compound  case  functional  remark  result
diamond-cubic Ge  substitutional Au atom (Au_Ge), at the measured lattice, charge -1, atom: Ge with 3 Ge at 2.42 to 2.45 Å and 1 Au at 2.43 Å, 2.4 Å from the defect  HSE06 ΔSCF on r2SCAN geometries  such values missed their lab check; the ground state's spin is unsure; one k-point can split like atoms by about 0.3 eV  core-level Ge 2p binding-energy shift (relative to the perfect crystal) -0.77 eV
pseudomorphic Si0.5Ge0.5/Si(001)  Ge atom (bonded to 2 Ge at 2.46 Å and 1 Si at 2.46 Å; 2.1 Å from the defect's centre; 4.7 Å into the Si0.5Ge0.5 from the interface) at a Si vacancy (charge -2; 3.5 Å into the Si0.5Ge0.5 from the interface) in a stack  HSE06 ΔSCF  atoms' shifts narrowly missed their lab check; one small model of the interface  core-level Ge 2p binding-energy shift (relative to the same atom without the defect) -0.99 eV
monoclinic ZrO2  Ge-N pair (Ge_Zr–N_O), charge +3, on the O site with 3 Zr at 2.05 to 2.16 Å, atom: Ge with 4 O at 1.82 to 1.90 Å and 1 N at 1.89 Å, part of the defect  PBEsol ΔSCF on r2SCAN geometries  such values missed their lab check  core-level Ge 2p binding-energy shift (relative to Ge on Zr's site at charge 0) 0.66 eV